{"compound": "orthorhombic BiLa3O4Se3", "space_group": "Amm2, No. 38", "method": "r²SCAN", "average Bader volume of La [Å³]": 20.0, "average Bader volume of Bi [Å³]": 19.1, "average Bader volume of O [Å³]": 14.3, "average Bader volume of Se [Å³]": 31.0}
{"compound": "monoclinic CSe5Zr4", "space_group": "C2/m, No. 12", "method": "r²SCAN", "average Bader volume of Zr [Å³]": 13.3, "average Bader volume of C [Å³]": 17.0, "average Bader volume of Se [Å³]": 29.0}
{"compound": "triclinic MnO7P2Zn", "space_group": "P-1, No. 2", "method": "r²SCAN+U", "average Bader volume of Zn [Å³]": 10.0, "average Bader volume of Mn [Å³]": 11.2, "average Bader volume of P [Å³]": 2.8, "average Bader volume of O [Å³]": 14.4}
{"compound": "Ac4Co3FeO12", "space_group": "P-1", "method": "r²SCAN+U", "average Bader volume of Co [Å³]": 7.3, "average Bader volume of Fe [Å³]": 7.0, "average Bader volume of Ac [Å³]": 19.4, "average Bader volume of O [Å³]": 11.3}
{"compound": "orthorhombic Pd2ScZn10", "space_group": "Fmmm, No. 69", "method": "r²SCAN", "average Bader volume of Sc [Å³]": 12.7, "average Bader volume of Pd [Å³]": 17.7, "average Bader volume of Zn [Å³]": 14.9}
{"compound": "triclinic Cl9PRe", "space_group": "P-1, No. 2", "method": "r²SCAN+rVV10", "average Bader volume of Re [Å³]": 13.4, "average Bader volume of P [Å³]": 5.8, "average Bader volume of Cl [Å³]": 28.1}
{"compound": "triclinic C24H16Au2N8Pt", "space_group": "P-1, No. 2", "method": "r²SCAN+rVV10", "average Bader volume of Pt [Å³]": 17.9, "average Bader volume of Au [Å³]": 27.2, "average Bader volume of C [Å³]": 10.5, "average Bader volume of N [Å³]": 16.7, "average Bader volume of H [Å³]": 5.4}
{"compound": "La3Pd2Sn4", "space_group": "C2/m", "method": "r²SCAN", "average Bader volume of La [Å³]": 24.3, "average Bader volume of Pd [Å³]": 22.9, "average Bader volume of Sn [Å³]": 30.3}
{"compound": "BaPd2InSi", "space_group": "P4/nmm", "method": "r²SCAN", "average Bader volume of Ba [Å³]": 24.5, "average Bader volume of Pd [Å³]": 22.7, "average Bader volume of In [Å³]": 22.9, "average Bader volume of Si [Å³]": 16.9}
{"compound": "monoclinic Na2S6SnY2", "space_group": "C2/m, No. 12", "method": "r²SCAN", "average Bader volume of Na [Å³]": 9.7, "average Bader volume of Y [Å³]": 14.3, "average Bader volume of Sn [Å³]": 14.8, "average Bader volume of S [Å³]": 33.4}
{"compound": "LaPTe", "space_group": "Pnma", "method": "r²SCAN+rVV10", "average Bader volume of La [Å³]": 22.1, "average Bader volume of P [Å³]": 24.9, "average Bader volume of Te [Å³]": 37.1}
{"compound": "tetragonal Al2CaGa2", "space_group": "P4/nmm, No. 129", "method": "r²SCAN", "average Bader volume of Ca [Å³]": 14.9, "average Bader volume of Ga [Å³]": 29.6, "average Bader volume of Al [Å³]": 13.2}